Simulation summary

Compound  Space group  Case  Functional  Electronic DOS in a window of about ±0.2 eV centered on the Fermi energy [states/eV per atom]
monoclinic Ni3CoSi4 (0 0 1) surface  #11  7.7 Å film  vdW-DF-cx  0.455